We ran r2SCAN with half a core hole on an O atom (neighbours Ga at 1.83 Å (which has 4 O), Ga at 1.87 Å (4 O), Zn at 2.06 Å (4 O)) in low-density a-InGaZnO4 (ρ = 4.75 g/cm³) (undefected host, quenched structure no. 5, broadening width 1 eV, energies corrected to reproduce the experimental peak in ZnO) (remark: such values missed their lab check; a learned potential made the glass) and found that its onset of the O K-edge absorption (where the cross-section reaches 0.25 Mb) is 532.37 eV, its centroid of the O K-edge absorption (over 528 to 548 eV) is 538.94 eV, its peak energy of the O K-edge absorption (1st of 2 peaks) is 535.6 eV and its peak energy of the O K-edge absorption (2nd of 2 peaks) is 540.1 eV. When an O atom (neighbours Ga at 1.84 Å (which has 4 O), Ga at 1.86 Å (4 O), Ga at 2.00 Å (5 O)) in amorphous oxide of In and Ga in the atomic ratio 1:2 (undefected host, quenched structure no. 5, broadening width 1 eV, energies corrected to reproduce the experimental peak in ZnO) is calculated with LAK with a full core hole on r2SCAN geometries (remark: such values missed their lab check; a learned potential made the glass), the onset of the O K-edge absorption (where the cross-section reaches 0.25 Mb) is 532.16 eV, the centroid of the O K-edge absorption (over 528 to 548 eV) is 539.22 eV, the peak energy of the O K-edge absorption (1st of 3 peaks) is 533.9 eV, the peak energy of the O K-edge absorption (2nd of 3 peaks) is 540.5 eV and the peak energy of the O K-edge absorption (3rd of 3 peaks) is 546.8 eV. We ran r2SCAN with a full core hole on an O atom (neighbours Ga at 1.82 Å (which has 4 O), Ga at 1.87 Å (4 O), Ga at 2.06 Å (5 O)) in amorphous oxide of Ga and Zn in the atomic ratio 5:1 (undefected host, quenched structure no. 3, broadening width 1 eV, energies corrected to reproduce the experimental peak in ZnO) (remark: such values missed their lab check; a learned potential made the glass) and found that its onset of the O K-edge absorption (where the cross-section reaches 0.25 Mb) is 532.76 eV, its centroid of the O K-edge absorption (over 528 to 548 eV) is 538.74 eV, its peak energy of the O K-edge absorption (1st of 2 peaks) is 534.6 eV and its peak energy of the O K-edge absorption (2nd of 2 peaks) is 536.9 eV. We ran r2SCAN with a full core hole on an O atom (neighbours Ga at 1.83 Å (which has 5 O), Zn at 1.96 Å (4 O), Zn at 1.98 Å (4 O)) in amorphous Ga-Zn oxide (Ga:Zn = 1:1) (defect-free, quenched sample 3, 1 eV broadening, energy scale calibrated to ZnO's measured peak) (remark: such values missed their lab check; a learned potential made the glass) and found that its onset of the O K-edge absorption (where the cross-section reaches 0.25 Mb) is 532.02 eV, its centroid of the O K-edge absorption (over 528 to 548 eV) is 538.62 eV, its peak energy of the O K-edge absorption (1st of 3 peaks) is 534.1 eV, its peak energy of the O K-edge absorption (2nd of 3 peaks) is 537.3 eV and its peak energy of the O K-edge absorption (3rd of 3 peaks) is 546.0 eV. We ran LAK with a full core hole on r2SCAN geometries on an O atom (neighbours In at 2.13 Å (which has 6 O), In at 2.14 Å (6 O), In at 2.14 Å (6 O), In at 2.30 Å (6 O)) in amorphous oxide of In and Ga in the atomic ratio 3:1 (undefected host, quenched structure no. 5, broadening width 1 eV, energies corrected to reproduce the experimental peak in ZnO) (remark: such values missed their lab check; a learned potential made the glass) and found that its onset of the O K-edge absorption (where the cross-section reaches 0.25 Mb) is 531.63 eV, its centroid of the O K-edge absorption (over 528 to 548 eV) is 538.31 eV, its peak energy of the O K-edge absorption (1st of 2 peaks) is 533.1 eV and its peak energy of the O K-edge absorption (2nd of 2 peaks) is 538.5 eV.